Formula, Space group, Case, Functional, Remark, Result
ZrRu3Si2, "P6/mmm, no. 191", -, PBEsol, -, lowest optical phonon frequency at Γ (imaginary shown as negative) 15.29 1/cm
InGaAlN3, "P3m1, no. 156", -, r²SCAN, -, electron band mass 0.16 m₀
BaGeP2Se8, C2/m, -, PBEsol, -, average distance from the Se site to the atoms in its nearest-neighbour shell 2.261 Å
AgCuSc2Se4, I-42m, -, HISS+SOC, -, V/N 26 A^3/atom
Cs2KMoI6, "Fm-3m, no. 225", -, r²SCAN, -, V/N 46 A^3/atom
Ta6C5, "C2/m, no. 12", +2% biaxial strain in the (001) plane, BEEF-vdW, -, V/N 12 A^3/atom
Ru2O3 (ruthenium(III) oxide), "C2/c, no. 15", -, PBEsol, -, lowest optical phonon frequency at Γ (imaginary shown as negative) -83.87 1/cm
WPt2Cu, "P4/mmm, no. 123", -, HSE06, -, elastic constant C13 182.2 GPa; elastic constant C33 301.3 GPa; elastic constant C44 138.4 GPa; νH 0.288; polycrystalline P-wave velocity 4.613 km/s; transverse acoustic velocity vT in polycrystalline form 2.516 km/s
Cu4PtAl5, "P4/mmm, no. 123", -, r²SCAN, -, "density 7.314 g/cm^3; average nearest-neighbor distance ⟨dNN⟩ 2.573 Å; lattice parameter a 3.041 Å; length of lattice vector c 14.35 Å; ⟨dNN⟩ (Cu site, 8-fold coordination) 2.574 Å"
chalcopyrite copper gallium sulfide, -, -, PET-OMat-S (machine-learned potential), -, ΔHf -0.6 eV atom⁻¹
Zr2CoSi2, "Immm, no. 71", -, PBEsol, -, density of states within about 0.2 eV of the Fermi energy 0.601 states/eV per atom; GH 114.3 GPa; E_VRH 280.7 GPa; νH 0.228; polycrystalline P-wave velocity 7.137 km/s; transverse acoustic velocity vT in polycrystalline form 4.238 km/s
Al2NP, "P3m1, no. 156", -, vdW-DF3-opt1, -, V/N 15 A^3/atom
K2CdSnS4, "I-4, no. 82", -, r²SCAN, -, εs 11
LaMnCoP2, "I-4m2, no. 119", -, PET-OMat-S (machine-learned potential), -, elastic constant C44 64.84 GPa; νH 0.270; polycrystalline P-wave velocity 5.481 km/s; transverse acoustic velocity vT in polycrystalline form 3.077 km/s; Debye characteristic temperature from elastic data 404.2 K
La6SbAs3Se2, "C2, no. 5", on the lattice of Y6SbAs3Se2, r²SCAN, without LO-TO splitting, highest optical phonon frequency at Γ 231 1/cm
Ga2GeS, "R-3m, no. 166", -, PBEsol, without LO-TO splitting, highest optical phonon frequency at Γ 173 1/cm